* LaIr3Si7(11-23) slab (space group R-3c), terminated by Si over La, from the bulk band edges: r2SCAN ionization potential 3.31 eV